Computed values

perovskite SrTiO3 ((110) film at -3% biaxial strain, space group Imma, pseudocubic axes a ≤ b) was studied in LDA (remark: not checked against measurements; functionals disagree on whether it's polar; omits the quantum motion that keeps real SrTiO3 non-polar), where its ionic polarization from formal charges equals 0.0 μC/cm².
Within LDA on r2SCAN+rVV10 geometries, the short-circuited NiSi2(111)/wz-Al0.67Sc0.33N(0001)/NiSi2(111) heterostructure with each electrode terminated by its Si plane (8 cation planes thick, ordered alloy with zigzag chains of the rarer cation, fluorite-type NiSi2 strained to fit the film, abrupt single-domain model, polarized from bottom to top, with one N moved from the film's outermost layer into the electrode at the top interface, one per 83 Å², neutral cell) (remark: not checked against measurements; includes the electrode's rearranging) is found to have an energy to move that N into the electrode of 4.13 eV.
Within r2SCAN+rVV10, the reaction OH* + BuSH → SBu* + H2O (BuSH = butanethiol) on OH/H-terminated Si(100)-(2×1) (one of each per dimer, all OH on the same side of the dimer row) (simulation cell cross-section 1.18 nm²) (remark: this method missed its lab check on barriers) is found to have an activation barrier (from the adsorbed state) of 1.07 eV and a transition-state energy (relative to the separated reactants) of 0.42 eV.
Within transition-state theory on rev-vdW-DF2//r2SCAN+rVV10, H2 adsorbed on amorphous Al2O3 (7.2 OH per nm²) with Mo(NMe2)4 chemisorbed at a surface O-H site as O-Mo(NMe2)3* after loss of one dimethylamine molecule (surface cell area 1.11 nm², p = 10 Pa) (remark: not checked against measurements; a structure isn't fully relaxed; its electronic state is in doubt; one patch of a glass that a learned potential made; the precursor's own reaction is doubtful; the slab has a lower form) is found to have a log10 of the equilibrium fractional coverage by the intact molecule, ignoring reactions (250 °C) of -9.8.